Simulation summary

[r²SCAN+rVV10] TaNbO5 (Pmc21, orthorhombic): volume = 12.3 Å³ per atom
[r²SCAN+U] Mg4Ni3Mn5O16 (P2/m, monoclinic): volume = 10.4 Å³ per atom